Simulation summary

Within r2SCAN, a neutral W vacancy in a sheet of NbWS2Se2 (36-atom cell) (remark: doubtful) is found to have an E_vac − EF of 5.9 eV.

A neutral Ru vacancy (site 2 of 2) in MgZn2-type Ru2Sc (36-atom cell) was studied in PBE, where its density of states within about 0.4 eV of the Fermi energy equals 1.064 states/eV per atom.

MgZnGeO4 (space group Imma) was studied in PBEsol, where its a equals 5.881 Å, its b-axis length equals 5.892 Å and its cell parameter along the c axis equals 8.544 Å.

Within PBEsol, TaWMo (space group P3m1) is found to have a density of states within about 0.2 eV of the Fermi energy of 0.471 states/eV per atom.